{"compound": "Sn4GeTe5", "space_group": "C2/m", "system": "neutral Sn vacancy (site 2 of 2), 30-atom cell, from the pure elements", "method": "DFT (PBEsol)", "remark": "doubtful", "energy of formation [eV]": 0.6}
{"compound": "monoclinic HfTi3C2Si2", "space_group": "Pm", "system": "neutral vacant silicon site (10-fold site), 32-atom host supercell, chemical potentials taken from the elemental phases", "method": "r2SCAN meta-GGA", "energy of formation [eV]": 0.9}
{"compound": "monoclinic In2GaAl3N6", "space_group": "Pm", "system": "neutral vacant indium site (site 2 of 2), 24-atom host supercell, chemical potentials taken from the elemental phases", "method": "DFT (PBEsol)", "energy of formation [eV]": 6.0}
{"compound": "trigonal Sr2AuIn6", "space_group": "P-3", "system": "neutral vacant indium site, 27-atom host supercell, chemical potentials taken from the elemental phases", "method": "r2SCAN+SOC", "remark": "doubtful: it includes the strain energy of another functional's geometry", "energy of formation [eV]": 0.9}
{"compound": "trigonal YAlSi2", "space_group": "P-3m1", "system": "neutral vacant silicon site (4-fold site), 32-atom host supercell, chemical potentials taken from the elemental phases", "method": "MS-B86bl", "remark": "doubtful", "energy of formation [eV]": 1.4}
{"compound": "triclinic Ga5Al2N5P2", "space_group": "P1", "system": "neutral gallium on the aluminum site (3-fold site), 28-atom host supercell, chemical potentials taken from the elemental phases", "method": "HSE06 hybrid DFT", "remark": "doubtful: it includes the strain energy of another functional's geometry", "energy of formation [eV]": 1.4}
{"compound": "trigonal Cd3ZnS2Te2", "space_group": "P3m1", "system": "neutral vacant cadmium site (site 3 of 3), 32-atom host supercell, chemical potentials taken from the elemental phases", "method": "r2SCAN+rVV10", "remark": "doubtful", "energy of formation [eV]": 3.0}
{"compound": "cubic PtCuAl2", "space_group": "Fm-3m", "system": "neutral platinum on the copper site, 32-atom host supercell, chemical potentials taken from the elemental phases", "method": "PET-OMat-S (machine-learned potential)", "energy of formation [eV]": -1.2}
{"compound": "trigonal ordered Zr0.2Ti0.8S2", "space_group": "P-3m1", "system": "neutral sulfur on the titanium site (site 2 of 2), 45-atom host supercell, chemical potentials taken from the elemental phases", "method": "r2SCAN+D3(BJ)", "energy of formation [eV]": 5.8}
{"compound": "Y6GeP2Se3", "space_group": "P-1", "system": "neutral Se vacancy (site 1 of 2), 36-atom cell, from the pure elements", "method": "r2SCAN meta-GGA", "energy of formation [eV]": 4.7}
{"compound": "triclinic Ca2Zn2As3", "space_group": "P-1", "system": "neutral arsenic on the calcium site (10-fold site), 28-atom host supercell, chemical potentials taken from the elemental phases", "method": "PBEsol+D3", "remark": "doubtful: it includes the strain energy of another functional's geometry", "energy of formation [eV]": 4.2}
{"compound": "trigonal ScPd2AgGa2", "space_group": "P-3m1", "system": "neutral palladium on the gallium site, 36-atom host supercell, chemical potentials taken from the elemental phases", "method": "HSE06 hybrid DFT", "remark": "doubtful: it includes the strain energy of another functional's geometry", "energy of formation [eV]": 0.1}
{"compound": "cubic NbRh7", "space_group": "Fm-3m", "system": "neutral vacant niobium site, supercell of 32 atoms, under niobium-rich conditions", "method": "r2SCAN+rVV10+SOC", "energy of formation [eV]": 2.9}
{"compound": "tetragonal Fe5Co3", "space_group": "P4/mmm", "system": "neutral vacant cobalt site (site 1 of 2), supercell of 32 atoms, under iron-rich conditions", "method": "BEEF-vdW", "remark": "doubtful: it includes the strain energy of another functional's geometry", "energy of formation [eV]": 1.5}
{"compound": "monoclinic Mg2Cd2ZnTe5", "space_group": "Cm", "system": "neutral interstitial copper, 40-atom host supercell, chemical potentials taken from the elemental phases", "method": "HSE06 hybrid DFT", "remark": "doubtful: it includes the strain energy of another functional's geometry", "energy of formation [eV]": 1.8}
{"compound": "rhombohedral Cd4Hg2SSe5", "space_group": "R3", "system": "neutral vacant mercury site (site 2 of 2), 24-atom host supercell, chemical potentials taken from the elemental phases", "method": "r2SCAN meta-GGA", "energy of formation [eV]": 2.7}